Al4Ni3Rh (P4/mmm, no. 123) by HSE → elastic stiffness constant C33 238.3 GPa, elastic stiffness constant C44 122.5 GPa, Hill-averaged Poisson ratio 0.340, isotropic aggregate VP 6.367 km/s, transverse elastic wave velocity in the polycrystal 3.135 km/s, ΘD (elastic) 456.0 K
AsNbTi (P4/nmm, no. 129) by GGA-PBEsol → elastic stiffness constant C33 287.2 GPa, elastic stiffness constant C44 66.51 GPa, Hill-averaged Poisson ratio 0.292, isotropic aggregate VP 5.994 km/s, transverse elastic wave velocity in the polycrystal 3.249 km/s, ΘD (elastic) 428.1 K
CaCuGe2Zn (I-4m2, no. 119) by HSE12 → elastic stiffness constant C33 150.9 GPa, elastic stiffness constant C44 54.79 GPa, Hill-averaged Poisson ratio 0.228, isotropic aggregate VP 4.949 km/s, transverse elastic wave velocity in the polycrystal 2.937 km/s, ΘD (elastic) 367.3 K
Cu8W (I4/mmm, no. 139), on the lattice of WNi8 by r²SCAN → elastic stiffness constant C33 315.6 GPa, elastic stiffness constant C44 137.6 GPa, Hill-averaged Poisson ratio 0.387, isotropic aggregate VP 5.636 km/s, transverse elastic wave velocity in the polycrystal 2.418 km/s, ΘD (elastic) 366.6 K
O3PbZn (R32, no. 155) by r²SCAN → elastic stiffness constant C33 200.5 GPa, elastic stiffness constant C44 40.69 GPa, Hill-averaged Poisson ratio 0.361, isotropic aggregate VP 4.986 km/s, transverse elastic wave velocity in the polycrystal 2.328 km/s, ΘD (elastic) 337.7 K
C3Cr4N3V2 (P3m1, no. 156) by GGA-PBEsol → elastic stiffness constant C33 884.5 GPa, elastic stiffness constant C44 266.0 GPa, Hill-averaged Poisson ratio 0.218, isotropic aggregate VP 10.31 km/s, transverse elastic wave velocity in the polycrystal 6.188 km/s, ΘD (elastic) 1013 K
Br6CaRbSb (P312, no. 149) by r²SCAN → elastic stiffness constant C33 9.70 GPa, elastic stiffness constant C44 5.81 GPa, Hill-averaged Poisson ratio 0.328, isotropic aggregate VP 2.279 km/s, transverse elastic wave velocity in the polycrystal 1.154 km/s, ΘD (elastic) 113.2 K
Al4Bi3Sb (I4mm, no. 107) by r²SCAN (remark: doubtful: it relaxed to a cell whose proportions differ from the given one's by over 8%) → elastic stiffness constant C33 11.28 GPa, elastic stiffness constant C44 6.99 GPa, Hill-averaged Poisson ratio 0.260, isotropic aggregate VP 2.303 km/s, transverse elastic wave velocity in the polycrystal 1.311 km/s, ΘD (elastic) 138.9 K